DFT results

tetragonal Zr₂Al₃(110) in P4/m, d_slab = 4.7 Å by HSE12s → calculated band gap 0.0 eV
monoclinic Cd₅HgS₃Se₃ in Cm by B3LYP → calculated band gap 1.6 eV